Computed values

Calculations on tetrakis(ethylmethylamido)hafnium adsorbed on a full inhibitor layer of butylphosphonic acid (bound by BuPO3H2 + OH* → PC4H10O3* + H2O; 3.3 per nm²) on a-HfO₂ (6.7 OH/nm²) (10 Pa gas pressure, 1.19 nm² cell) with transition-state theory on optB88-vdW//r²SCAN+rVV10 (remark: not checked against measurements; one patch of a glass that a learned potential made; with estimated vibrations) yield a log10 of the equilibrium site occupancy (fraction of sites) by the intact molecule at 250 °C, neglecting reactions of -6.8.

Calculations on the gas-phase reaction GaMe2(SH) → GaMe2 + SH with ωB97M-V//PBE0-D3(BJ) (remark: not checked against measurements) yield a bond dissociation enthalpy (BDE) at 298 K of 372.4 kJ mol⁻¹, a ΔG (298 K, 1 bar) of 329 kJ mol⁻¹, a ΔG (500 K, 1 bar) of 300 kJ mol⁻¹ and a ΔG (700 K, 1 bar) of 271 kJ mol⁻¹.